DFT results

Zr5Al3 in I4/mcm by DFT-PBE => total magnetic moment per atom 0.2 Bohr magnetons per atom
CsAg2F7 in C2/c by DFT (r2SCAN) => total magnetic moment per atom 0.0 Bohr magnetons per atom
KCaPd2H6 in Fm-3m, No. 225 by DFT (r2SCAN) => total magnetic moment per atom 0.0 Bohr magnetons per atom
RbPbF3 in R-3, No. 148 by DFT (r2SCAN) => total magnetic moment per atom 0.0 Bohr magnetons per atom
BaCe2EuO6 in Pmc21, No. 26 by DFT (r2SCAN) (remark: the magnetic order is undecided) => total magnetic moment per atom 0.7 Bohr magnetons per atom
Mn3HF5 in I41md, No. 109 by r2SCAN+U => total magnetic moment per atom 0.0 Bohr magnetons per atom
CrMoCl6 in R3 by r2SCAN+rVV10 (remark: the magnetic order is undecided) => total magnetic moment per atom 0.8 Bohr magnetons per atom
Co3Ga2Ge2 in R3m, No. 160 by DFT (r2SCAN) => total magnetic moment per atom 0.0 Bohr magnetons per atom
Ca2ThO4 in Pbam, No. 55 by r2SCAN+rVV10 => total magnetic moment per atom 0.0 Bohr magnetons per atom
Hf2Zr3Sn3 in P63/mcm by DFT (r2SCAN) => total magnetic moment per atom 0.0 Bohr magnetons per atom
SrMnFe3O7 in Cc, No. 9 by r2SCAN+U => total magnetic moment per atom 0.0 Bohr magnetons per atom
sulvanite-type Cu3TaS4 by DFT-PBE => total magnetic moment per atom 0.0 Bohr magnetons per atom
LiLaTiO4 in P4/nmm, No. 129 by r2SCAN+rVV10 => total magnetic moment per atom 0.0 Bohr magnetons per atom
ScTiGe2 in Amm2, No. 38 by DFT (r2SCAN) => total magnetic moment per atom 0.0 Bohr magnetons per atom
Na2CoCl4 in Pnma, No. 62 by r2SCAN+U+rVV10 (remark: the magnetic order is undecided) => total magnetic moment per atom 0.0 Bohr magnetons per atom
KHg5Cl11 in C2/m, No. 12 by r2SCAN+D3 => total magnetic moment per atom 0.0 Bohr magnetons per atom
KPF6 in R-3m, No. 166 by r2SCAN0 => total magnetic moment per atom 0.0 Bohr magnetons per atom
Ca2AgFeO6 in P21/c, No. 14 by r2SCAN+U => total magnetic moment per atom 0.0 Bohr magnetons per atom
InGaSiS4 in I222, No. 23 by DFT (r2SCAN) => total magnetic moment per atom 0.0 Bohr magnetons per atom
LiTbMgHg4 in I-4m2, No. 119 by DFT (r2SCAN) (remark: 4f moments left out) => total magnetic moment per atom 0.0 Bohr magnetons per atom
LiNbSe2 in P31m by r2SCAN+rVV10 => total magnetic moment per atom 0.0 Bohr magnetons per atom
Rh2Ga2Ge in P-4c2, No. 116 by DFT-PBE => total magnetic moment per atom 0.0 Bohr magnetons per atom
CuFe5O8 in F-43m by r2SCAN+U => total magnetic moment per atom 1.1 Bohr magnetons per atom; vs observed: Cu0.5Fe2.5O4 (alloy, spinel, Fd-3m): saturation moment per atom 0.723 μB (polycrystal, quenched from 1150 °C)
Cr2Nb4O13 in Cm by r2SCAN+U => total magnetic moment per atom 0.0 Bohr magnetons per atom